r²SCAN run on PrRuGe [No. 129] finished: ħω_p = 3.3 eV, rms Fermi velocity √⟨v_F²⟩ = 0.35 ×10⁶ m/s, ω_log = 12 meV, α²F(ω)/ω-weighted RMS phonon energy = 15 meV, λ⟨(ħω)²⟩ = 120 meV², phonon energy at which the cumulative electron-phonon coupling λ(ω) reaches half its total = 12 meV
r2SCAN+SOC run on RuSi2 [No. 64] (remark: The undoped crystal's own electrons and holes change the coefficient by 10 μV/K or more up to 10¹⁸ per cm³ at 900 K, and the second set's often at heavier doping and lower temperature too. Those values hang on the gap, and on giving electrons and holes the same relaxation time. HSE06 gives these bands a gap of 1.13 eV) finished: electrical conductivity per relaxation time σ/τ of the undoped material at 600 K = 0.0033 ×10¹⁸ per Ω m s, electrical conductivity per relaxation time σ/τ of the undoped material at 900 K = 0.081 ×10¹⁸ per Ω m s
r2SCAN+SOC run on ZnBe2S3 [No. 43], conduction electrons finished: S (900 K, doping 1e+18 cm⁻³) = -610 μV/K, S (900 K, doping 1e+19 cm⁻³) = -414 μV/K, S (900 K, doping 1e+20 cm⁻³) = -231 μV/K, S (900 K, doping 1e+21 cm⁻³) = -81 μV/K
r2SCAN and r2SCAN+rVV10 run on C3H5NO2SZn [No. 19] (remark: signs depend on the cell's orientation) finished: Pockels tensor component r41 = -0.29 pm/V, Pockels tensor component r52 = 0.27 pm/V, Pockels tensor component r63 = 0.11 pm/V